r2SCAN+D3(BJ) run on Ga₄SSe₃ (space group No. 156), As dopant on a S site (As_S), substituted fraction x = 1/4 (remark: doubtful: it includes the strain energy of another functional's geometry) finished: substitution energy = 1.80 eV
r2SCAN+SOC run on NaTh₃ (space group No. 221), Zr dopant on a Na site (Zr_Na), substituted fraction x = 1/8 (remark: doubtful: it includes the strain energy of another functional's geometry) finished: substitution energy = -1.36 eV